First-principles data

With DFT (r2SCAN), we obtain for Cr2AlC MAX phase [P63/mmc] a Bader partial charge averaged over Cr sites of 0.60 e, a Bader partial charge averaged over Al sites of 0.32 e and a Bader partial charge averaged over C sites of -1.52 e.

With r2SCAN+rVV10, we obtain for SnTe2 [R-3m] a Bader partial charge averaged over Sn sites of 0.82 e and a Bader partial charge averaged over Te sites of -0.41 e.

Calculations on Ba$_{3}$BiN$_{2}$ [Cmcm, No. 63] with r2SCAN+rVV10 yield a Bader partial charge averaged over Ba sites of 1.25 e, a Bader partial charge averaged over Bi sites of -1.89 e and a Bader partial charge averaged over N sites of -0.93 e.

With DFT (r2SCAN), we obtain for YNi$_{2}$Sn [Pmma, No. 51] a Bader partial charge averaged over Y sites of 1.63 e, a Bader partial charge averaged over Ni sites of -0.55 e and a Bader partial charge averaged over Sn sites of -0.54 e.

Calculations on Na$_{2}$PbNpS$_{4}$ [P2/m, No. 10] with DFT (r2SCAN) yield a Bader partial charge averaged over Na sites of 0.87 e, a Bader partial charge averaged over Pb sites of 1.05 e, a Bader partial charge averaged over Np sites of 2.04 e and a Bader partial charge averaged over S sites of -1.21 e.

Calculations on Rb$_{3}$TlS$_{3}$ [C2/m, No. 12] with r2SCAN+rVV10 yield a Bader partial charge averaged over Rb sites of 0.81 e, a Bader partial charge averaged over Tl sites of 0.84 e and a Bader partial charge averaged over S sites of -1.09 e.

With r2SCAN+rVV10, we obtain for Fr$_{2}$CoCrS$_{4}$ [Fddd, No. 70] a Bader partial charge averaged over Fr sites of 0.84 e, a Bader partial charge averaged over Co sites of 0.79 e, a Bader partial charge averaged over Cr sites of 1.29 e and a Bader partial charge averaged over S sites of -0.94 e.

Calculations on Sc$_{6}$Co$_{5}$Cu [Immm, No. 71] with DFT (r2SCAN) yield a Bader partial charge averaged over Sc sites of 1.44 e, a Bader partial charge averaged over Co sites of -1.45 e and a Bader partial charge averaged over Cu sites of -1.40 e.